Computed values

r²SCAN gives Ba<sub>2</sub>SrO<sub>3</sub> (Immm, #71) a calculated direct band gap of 2.58 eV.
r2SCAN+U+rVV10 predicts that Cs<sub>2</sub>NiO<sub>2</sub> (I4/mmm, #139) has a magnetization M of 0.00 μB per atom.
r²SCAN gives YBeF<sub>5</sub> (C2/c, #15) an energy above the convex hull of 71 meV atom⁻¹, a cohesive energy (E<sub>coh</sub>) of 5.75 eV per atom and a ρ<sub>calc</sub> of 2.99 g/cm3.
r²SCAN predicts that BaBe2(AsO4)2 (P-3m1) has an energy separation ΔE to the next valence band of 0.08 eV.
r2SCAN+rVV10 gives Sr2ZnP (Amm2) an unscreened plasma frequency of 2.30 eV, an RMS Fermi velocity of 4.14 ×10⁵ m/s, a λ × ρ<sub>0</sub> of 40.5 ×10⁻¹⁶ Ω m², a lowest plasma frequency ω<sub>p</sub> of 0.90 eV, a maximum Drude plasma frequency of 3.78 eV and a ρ × λ (best axis) of 16.0 ×10⁻¹⁶ Ω m².
r²SCAN gives NbVCAs (P-3m1, #164) a cell volume per atom of 13.1 Å³ per atom.
r²SCAN gives BaLaGa<sub>3</sub>O<sub>7</sub> (Cmm2, #35) a hole effective mass along the a axis of 6.6 mₑ, a hole effective mass along the b axis of 9.5 mₑ and a hole eff. mass (c direction) of 12 mₑ.
r²SCAN predicts that Zr3Ru4Sb (R-3m) has a Zr 4d PDOS at E<sub>F</sub> (states/eV/Zr atom) of 0.34, a Ru 4d PDOS at E<sub>F</sub> (states/eV/Ru atom) of 0.72, a Sb 5s PDOS at E<sub>F</sub> (states/eV/Sb atom) of 0.020 and a Sb 5p PDOS at E<sub>F</sub> (states/eV/Sb atom) of 0.37.
r²SCAN gives Na2PtCl6 (P21/c) an energy above the convex hull of 0.0 meV atom⁻¹, a cohesive energy (E<sub>coh</sub>) of 3.06 eV per atom, a ρ<sub>calc</sub> of 3.57 g/cm3 and a formation energy with SOC of -1.334 eV per atom. As measured, Na2PtCl6 (phase not stated) has a formation enthalpy of -1126 kJ/mol (298 K).
r²SCAN gives Co<sub>2</sub>VGa (Fm-3m, #225) a Co 3d PDOS at E<sub>F</sub> (states/eV/Co atom) of 0.20, a V 3d PDOS at E<sub>F</sub> (states/eV/V atom) of 0.57, a Ga 4s PDOS at E<sub>F</sub> (states/eV/Ga atom) of 0.005 and a Ga 4p PDOS at E<sub>F</sub> (states/eV/Ga atom) of 0.091.
r2SCAN+U+rVV10 predicts that orthorhombic copper germanate has an occupation n_3d per Cu atom of 9.2, a centre of gravity of the occupied Cu 3d states with respect to the top of the valence band of -3.15 eV, an occupation n_4s per Ge atom of 0.5, a centre of gravity of the occupied Ge 4s states with respect to the top of the valence band of -8.05 eV, an occupation n_4p per Ge atom of 1.0 and a centre of gravity of the occupied Ge 4p states with respect to the top of the valence band of -4.98 eV.
r²SCAN predicts that La2Ni (C2/m) has a magnetization M of 0.14 μB per atom.